formula  symmetry  theory  magnetic moment [μB per atom]
normal spinel ZnLi$_2$Cl$_4$  -  r2SCAN meta-GGA  0.0
CdS$_2$  P6$_3$/mmc  r2SCAN+D4  0.0